Computed values

With DFT (PBEsol), we obtain for orthorhombic AgSbSe (Pnma, orthorhombic) a bulk modulus of 46 GPa. Calculations on tetragonal Mg3Zn2Sn (P4/mmm, tetragonal) with HISS (remark: doubtful) yield a density of states within about 0.4 eV of the Fermi energy of 0.290 states/eV per atom. Calculations on tetragonal KHI2 (I4/mcm, tetragonal) (+3% biaxial strain in the (001) plane) with DFT (r2SCAN) (remark: without LO-TO splitting) yield an ω_max(Γ) of 711 cm⁻¹. With BEEF-vdW, we obtain for tetragonal Cs2AuBr (P4/mmm, tetragonal) an E_f of -1.23 eV per atom. With DFT (PBEsol), we obtain for tetragonal Mg2AuRh (P4/mmm, tetragonal) a mean atomic volume of 15.7 Å³/atom. Calculations on orthorhombic ZrCuPdAu (Pmmm, orthorhombic) with DFT (PBEsol) yield a mean atomic volume of 16.1 Å³/atom. With SCAN, we obtain for trigonal Bi3Sb2Se (P-3m1, trigonal) an E_f of -0.01 eV per atom. Calculations on rhombohedral ordered Si0.5Sn0.5 (R-3m, rhombohedral) with WC yield a density of states within about 0.2 eV of the Fermi energy of 0.230 states/eV per atom and a ⟨v_F⟩ of 4.441 10⁵ m/s.